First-principles data

At the Stillinger-Weber (force field) level, HgTe$_5$Zn$_4$ (I$\bar{4}$m2) (under 2 GPa) (remark: without LO-TO splitting) shows a top zone-centre optical mode of 285 cm^-1.
According to PET-OMat-S+D3(BJ) (machine-learned potential), AsGa$_4$In$_2$P$_3$Sb$_2$ (C2) (remark: without LO-TO splitting) has a top zone-centre optical mode of 329 cm^-1.
At the DFT-r2SCAN level, HfS$_4$Sr$_2$ (Pbam) (remark: without LO-TO splitting) shows a top zone-centre optical mode of 337 cm^-1.
At the DFT-PBEsol level, Sc$_2$SeTe (P$\bar{6}$m2) (remark: without LO-TO splitting) shows a top zone-centre optical mode of 256 cm^-1.